Calculations on the (010) face of Sr6GeN2 (C2/m, no. 12) (10.5 Å thick film) with HSEsol (remark: doubtful: it includes the strain energy of another functional's geometry) yield a γ_surf of 0.45 J/m2. Calculations on U2Co3Ge (P63/mmc, no. 194) with PBEsol yield an electronic DOS in a window of about ±0.4 eV centered on the Fermi energy of 1.668 states/eV per atom, a spin polarization near E_F of 6.02 % and a largest local spin magnetic moment μ_spin of 0.219 μB. With HSE06, we obtain for the (110) face of HfPdCuIn (F-43m, no. 216) (13.6 Å thick film) a theoretical bandgap of 0.00 eV. Calculations on a (11-20) film of magnesium cyanamide (MgCN2) (≈8-Å-thick layer) with HSE06 yield a theoretical bandgap of 4.53 eV. With PBEsol, we obtain for a neutral Ga antisite on the Ir site (8-fold site) in La3Ir3Ga2 (P21/m, no. 11) (32-atom simulation cell) an electronic DOS in a window of about ±0.4 eV centered on the Fermi energy of 0.673 states/eV per atom. With HSE06, we obtain for the (001) face of Na2Li2HfO4 (C2/m, no. 12) (12.2 Å thick film) an E_vac − E_CBM of 0.88 eV. With HISS, we obtain for YAgS2 (C2, no. 5) a theoretical bandgap of 2.65 eV. With TM, we obtain for the neutral Cu vacancy in AuAgCu2 (P4/mmm, no. 123) (32-atom simulation cell) an electronic DOS in a window of about ±0.4 eV centered on the Fermi energy of 0.284 states/eV per atom. Calculations on the (100) face of YScInN3 (P4/nmm, no. 129) (9.9 Å thick film) with HSE06 yield an average distance from each atom to its closest neighbor of 2.209 Å, a film thickness (nucleus to nucleus) of 8.352 Å and a closest atom–atom distance of 2.113 Å. With PBEsol, we obtain for the (110) face of Ta3MoN4 (P2/m, no. 10) (10.0 Å thick film) a WF of 4.38 eV. With PBEsol, we obtain for the (11-20) surface of CoPd4Ni3 (P3m1) (3.9 Å film) an average distance from each atom to its closest neighbor of 2.421 Å, a film thickness (nucleus to nucleus) of 2.732 Å and a closest atom–atom distance of 2.162 Å. With HSE06+D3, we obtain for a sheet of TiSn3S2Se6 (Cm, no. 8) (1-layer) a VBM depth below vacuum of 6.47 eV. Measurements on undoped MgTi2O5 (pseudobrookite, Cmcm) find a band gap of 3.4 eV. Calculations on a Ca substitutional on Ti in karrooite (magnesium dititanate) (1 in every 12 substituted) with HSE06 (remark: doubtful) yield a theoretical width of the largest electronic gap close to E_F of 2.109 eV. Calculations on Fr5AuBr4 (I4/mmm, no. 139) with PET-MAD-S 1.6 (machine-learned potential) yield a volume per atom of 49.7 Å^3/atom. With HSE06, we obtain for the (11-20) face of YZr3C2S2 (P3m1, no. 156) (5.2 Å thick film) (remark: doubtful: it includes the strain energy of another functional's geometry) a γ_surf of 2.11 J/m2. With LDA, we obtain for the (010) face of Ca2GeS4 (Fddd, no. 70) (12.1 Å thick film) a VBM depth below vacuum of 6.25 eV.